* Ca2Pt2Ga (space group C2/c), neutral calcium vacancy defect, Ca-rich: r²SCAN E_form 2.78 eV
* LaSBr (lanthanum sulfide bromide) (space group Pbca): r²SCAN bulk modulus K 47 GPa
* BaPt2Al (0 0 1) (space group Pmmn): learned potential, on a structure that it relaxed and DFT didn't E_ads(H) from an ML potential on its own relaxed geometry without DFT relaxation -0.24 eV
* Zr3CN2 (space group P-3m1): r²SCAN volume per atom 12.4 Å³/atom
* Y4GeN3 (space group P63/mmc), (10-12) surface: r²SCAN work function Φ 2.87 eV
* W2C (ditungsten carbide) (space group P-31m): r²SCAN surface energy of the most stable facet and termination in the C-rich limit 2.49 J/m^2, work function Φ for the most stable facet and termination at the C-rich limit 4.72 eV
* Sc3InN2 (space group P63/mmc): r²SCAN modulus of elasticity in shear 93 GPa, Young's modulus E 226 GPa
* Ba6Ca2Ru3TaO18 (space group P3m1): a search for hops corrected in HSE06 (with a learned potential, which alone relaxed some or all structures) HSE06-calculated migration energy E_m of Cu_i along the easiest route 1.722 eV